CoPt2NiSi2 (R3m), at 10 GPa by DFT (r2SCAN) => N(E) within ~0.2 eV of EF 0.295 states/eV per atom
Zn2SSe (Amm2), on the lattice of Sn2SSe by rev-vdW-DF2 (remark: doubtful) => N(E) within ~0.2 eV of EF 0.036 states/eV per atom
CuIr₂ (Fm3̄m, cubic), at 20 GPa by PW91 => N(E) within ~0.2 eV of EF 1.397 states/eV per atom, average vF 3.697 10⁵ m/s
GaSbP₂ (P4̄m2, tetragonal), on the lattice of GaAlP2 by DFT (r2SCAN) => N(E) within ~0.2 eV of EF 0.556 states/eV per atom
Au4PbSiP2Sb2 (Amm2) by DFT (LDA) => N(E) within ~0.2 eV of EF 0.338 states/eV per atom
Co₆VTa (P6̄m2, hexagonal), at 8 GPa by AM05 => N(E) within ~0.2 eV of EF 0.911 states/eV per atom
SnC (R-3m) by DFT (LDA) => N(E) within ~0.2 eV of EF 0.134 states/eV per atom
S (Pm3̄m, cubic), +1.5% uniaxial strain along [111], other dimensions held by AM05 => N(E) within ~0.2 eV of EF 0.453 states/eV per atom, average vF 14.99 10⁵ m/s
SnSi₂Ge₃ (P3m1, trigonal), +2.4% uniaxial strain along [1-100], other dimensions held by SCAN => N(E) within ~0.2 eV of EF 0.024 states/eV per atom
gamma AlTi, at 6 GPa by DFT (PBEsol) => N(E) within ~0.2 eV of EF 0.880 states/eV per atom, average vF 3.769 10⁵ m/s
IrRuGeSi (P4mm, tetragonal), -1% biaxial strain in the (001) plane by DFT (PBEsol) => N(E) within ~0.2 eV of EF 0.410 states/eV per atom, average vF 5.694 10⁵ m/s, strain energy Es 2.532 meV atom⁻¹, average in-plane normal stress (+ tensile, − compressive) -3.586 GPa
SnHfTe₄, atomically thin sheet by DFT (PBE) (remark: doubtful) => N(E) within ~0.2 eV of EF 0.315 states/eV per atom
Hf₂N (P4₂/mnm, tetragonal) by optB88-vdW => N(E) within ~0.2 eV of EF 0.435 states/eV per atom
TaSi2C3 (P3m1) by TPSS => N(E) within ~0.2 eV of EF 0.392 states/eV per atom
WSiO4 (P4/mmm), at 5 GPa by DFT (PBE) => N(E) within ~0.2 eV of EF 0.537 states/eV per atom
MgCu₂SiO₄ (P3̄m1, trigonal) by DFT (r2SCAN) (remark: doubtful) => N(E) within ~0.2 eV of EF 0.337 states/eV per atom
TiZrSi₂ (Pmn2₁, orthorhombic) by DFT (PBE) => N(E) within ~0.2 eV of EF 0.308 states/eV per atom
Al₂CuIr (P4/mmm, tetragonal), -3% biaxial strain in the (100) plane, other dimensions held by DFT (r2SCAN) => N(E) within ~0.2 eV of EF 0.259 states/eV per atom
Ga₄N₃As (Pmm2, orthorhombic), +1.5% shear strain between [010] and [100] by DFT (LDA) => N(E) within ~0.2 eV of EF 0.088 states/eV per atom
IrCuAl6 (P-6m2) by DFT (PBE) => N(E) within ~0.2 eV of EF 0.327 states/eV per atom
NbTaN₂ (C2/m, monoclinic) by revPBE => N(E) within ~0.2 eV of EF 0.184 states/eV per atom
MgCu2-type Zn₂Zr by DFT (r2SCAN) => N(E) within ~0.2 eV of EF 1.180 states/eV per atom
Ge₂C₃ (R3m, rhombohedral), on the lattice of Si2C3 by vdW-DF (remark: doubtful: the k-mesh, or the interpolation on it, may be too coarse) => N(E) within ~0.2 eV of EF 0.167 states/eV per atom
TaMnPSb (P3m1, trigonal), at 2 GPa by DFT (LDA) => N(E) within ~0.2 eV of EF 0.444 states/eV per atom, average vF 2.965 10⁵ m/s, spin polarization around the Fermi energy -17.54 %, maximum local spin moment 1.795 μ_B
MnPd (Pm-3m) by optB86b-vdW (remark: not the ground state) => N(E) within ~0.2 eV of EF 0.567 states/eV per atom, average vF 5.916 10⁵ m/s, maximum local spin moment 3.901 μ_B [experiment: MnPd (P4/mmm): ordered moment 4.4 μB (for Mn, neutron diffraction)]
delafossite CoPtO₂, +2% uniaxial strain along [0001] by DFT (PBE) (remark: doubtful) => N(E) within ~0.2 eV of EF 0.205 states/eV per atom
La2NiSiO6 (P4/mmm) by optB88-vdW (remark: not the ground state) => N(E) within ~0.2 eV of EF 0.158 states/eV per atom, spin polarization around the Fermi energy -56.56 %, maximum local spin moment 0.428 μ_B
B2 RuSi, +1% biaxial strain in the (001) plane by RPBE (remark: doubtful: the k-mesh, or the interpolation on it, may be too coarse) => N(E) within ~0.2 eV of EF 0.144 states/eV per atom
ZnPdTi₂ (P4/mmm, tetragonal), -2% biaxial strain in the (001) plane by DFT (PBEsol) => N(E) within ~0.2 eV of EF 1.047 states/eV per atom, average vF 2.514 10⁵ m/s, strain energy Es 3.934 meV atom⁻¹, average in-plane normal stress (+ tensile, − compressive) -1.992 GPa
bcc Ca by DFT (r2SCAN) => N(E) within ~0.2 eV of EF 1.401 states/eV per atom, average vF 4.175 10⁵ m/s, c11 14.28 GPa, c12 16.70 GPa, c44 11.76 GPa
CeRbOSe (Pmm2, orthorhombic), +3.6% biaxial strain in the (001) plane, other dimensions held by DFT (PBEsol) => N(E) within ~0.2 eV of EF 1.603 states/eV per atom, average vF 0.427 10⁵ m/s, spin polarization around the Fermi energy 96.77 %, maximum local spin moment 0.757 μ_B, strain energy Es 19.07 meV atom⁻¹, average in-plane normal stress (+ tensile, − compressive) 2.539 GPa
C15 Al₂La by DFT (r2SCAN) => N(E) within ~0.2 eV of EF 0.569 states/eV per atom